First-principles data

crystal & symmetry & method & result & measured \\
\hline
H3 I5 Rb6 Si1 & P3m1 & HSE06 & calculated smallest direct band-gap energy E$_{g}$,dir 4.06 eV; bandgap calculated with spin–orbit coupling (SOC) 3.97 eV & - \\
C2 Mg1 Si2 & P6$_{3}$/mmc & HSE06 & calculated smallest direct band-gap energy E$_{g}$,dir 3.47 eV; density 3.10 g/cm³; formation energy with respect to competing phases 97 meV/atom & - \\
Cu1 O1 Tl1 & P4/nmm & r2SCAN+U & calculated smallest direct band-gap energy E$_{g}$,dir 0.59 eV & - \\
Cd1 I6 Zn2 & Fdd2 & HSE06 & calculated smallest direct band-gap energy E$_{g}$,dir 4.03 eV & - \\
O4 Pb1 Sr3 & I-43m & HSE06 & calculated smallest direct band-gap energy E$_{g}$,dir 2.76 eV; bandgap calculated with spin–orbit coupling (SOC) 1.89 eV & - \\
Be$_{2}$(BO$_{3}$)(OH)·H$_{2}$O & P1 & HSE06 & calculated smallest direct band-gap energy E$_{g}$,dir 7.63 eV & - \\
Co1 Li1 O4 Si1 & C2 & r2SCAN+U & calculated smallest direct band-gap energy E$_{g}$,dir 1.69 eV & - \\
α-PbO2-type titanium(IV) oxide & - & HSE06 & calculated smallest direct band-gap energy E$_{g}$,dir 4.30 eV; density 4.37 g/cm³; formation energy with respect to competing phases 29 meV/atom & density = 4.33 g/cm³ (columbite TiO2-II); TiO2 (anatase, I41/amd): smallest direct gap = 3.5 eV \\
PbTe & P63/mmc & HSE06 & calculated smallest direct band-gap energy E$_{g}$,dir 0.92 eV & PbTe (rocksalt, Fm-3m): smallest direct gap = 0.32 eV (300 K, direct) \\
Al6 Ba7 O18 Sr2 & Pnnm & HSE06 & calculated smallest direct band-gap energy E$_{g}$,dir 5.36 eV & - \\
Ru1 Si2 & Cmce & HSE06 & calculated smallest direct band-gap energy E$_{g}$,dir 1.14 eV & - \\
Ca1 Lu2 O4 & Fd-3m & HSEsol & calculated smallest direct band-gap energy E$_{g}$,dir 5.48 eV; density 7.33 g/cm³; formation energy with respect to competing phases 36 meV/atom & Ca1 Lu2 O4 (CaFe2O4 type, Pnma): density = 8.09 g/cm³ (single crystal, X-ray diffraction) \\
Cl2 S3 Sn2 Te1 & P1 & HSE06 & calculated smallest direct band-gap energy E$_{g}$,dir 0.35 eV & - \\
N2 O1 Sr1 W1 & Pna2$_{1}$ & r2SCANh & calculated smallest direct band-gap energy E$_{g}$,dir 1.77 eV; bandgap calculated with spin–orbit coupling (SOC) 1.74 eV; density 8.04 g/cm³; formation energy with respect to competing phases -23 meV/atom & - \\
Ag3Sn3Ge2P6 & I-43m & HSE06 & calculated smallest direct band-gap energy E$_{g}$,dir 1.42 eV & - \\
C1 F20 In5 N2 O4 Ta5 & Cm & HSE06 & calculated smallest direct band-gap energy E$_{g}$,dir 4.32 eV; bandgap calculated with spin–orbit coupling (SOC) 4.17 eV; density 4.15 g/cm³; formation energy with respect to competing phases 32 meV/atom & - \\